First-principles data

compound, case, functional, remark, energy of the transition state relative to the gas-phase reactant [eV]
reaction Ir(hfac)(CO)2* → Ir(hfac)(CO)* + CO* on Ir(211) precovered with 7.7 NH per nm², "1.82 nm² cell, hfac: hexafluoroacetylacetonate", rev-vdW-DF2, this method missed its lab check on clean surfaces' barriers; the top lies below the separated reactants or products, -1.67